DFT results

Sc4AuC2As in P-6m2
functional: r²SCAN
R(450 nm): 55 %
R(550 nm): 55 %
R(633 nm): 49 %
R(650 nm): 48 %

Ca2PdGa2 in C2/m
functional: r²SCAN
R(450 nm): 57 %
R(550 nm): 58 %
R(633 nm): 62 %
R(650 nm): 62 %

Y6C2PSe3 in C2/m
functional: r²SCAN
R(450 nm): 28 %
R(550 nm): 30 %
R(633 nm): 30 %
R(650 nm): 30 %

Cr5Al in Cmmm
functional: r²SCAN
R(450 nm): 51 %
R(550 nm): 49 %
R(633 nm): 52 %
R(650 nm): 53 %

LaSnSb in Cmcm
functional: r²SCAN+rVV10
R(450 nm): 52 %
R(550 nm): 59 %
R(633 nm): 58 %
R(650 nm): 57 %

Sc2RuP in Amm2
functional: r²SCAN
R(450 nm): 51 %
R(550 nm): 57 %
R(633 nm): 57 %
R(650 nm): 57 %

Sc2ZrAuN in P4/mmm
functional: r²SCAN
R(450 nm): 54 %
R(550 nm): 48 %
R(633 nm): 44 %
R(650 nm): 42 %

Zr3SbN in Cmcm
functional: r²SCAN
R(450 nm): 44 %
R(550 nm): 52 %
R(633 nm): 56 %
R(650 nm): 57 %